DFT results

monoclinic GaBi3O6 (space group P21/c), (001) surface, 16.2 Å thin film
functional: HISS+SOC
calculated band gap: 3.12 eV

Au4Y2Mg3, (10-10)-oriented film, ca. 8 Å thick, in the ordered crystal's own setting, outermost Au sites occupied by Ag
functional: hybrid DFT (HSE06)
calculated band gap: 0.00 eV

monoclinic Rh2SrAs2 (space group P21/c)
functional: hybrid DFT (HSE06)
calculated band gap: 0.00 eV

chalcopyrite CdSiSb2
functional: DFT (PBEsol)
calculated band gap: 0.22 eV

tetragonal ZnNi2Sc (space group P4/mmm), (110) surface, 4.4 Å thin film
functional: hybrid DFT (HSE06)
calculated band gap: 0.00 eV

TiSnS3Se (space group Cm), sheet, 2 layers
functional: r2SCAN+D3(BJ)
remark: doubtful: the gap is so narrow that the bands may be crossed or inverted
calculated band gap: 0.06 eV

LiVSe2 (space group R3m), (11-20) surface, 16.8 Å film
functional: r2SCAN+rVV10
calculated band gap: 0.36 eV

orthorhombic Al2MgBaSi (space group Imm2), (100) surface, 9.0 Å thin film
functional: HISS
calculated band gap: 0.00 eV

tetragonal Pd2Ta (space group I4/mmm), (001) surface, 16.7 Å thin film
functional: DFT (PBEsol)
calculated band gap: 0.00 eV

tetragonal Ti2HfC3 (space group I4/mmm), (100) surface, 9.4 Å thin film
functional: HSEsol
calculated band gap: 0.00 eV

tetragonal ZnCsAs (space group P4/nmm)
functional: M06-2X
calculated band gap: 2.96 eV

tetragonal Pt5Co (space group P4/mmm), (101) surface, 10.6 Å thin film
functional: DFT (PBEsol)
calculated band gap: 0.00 eV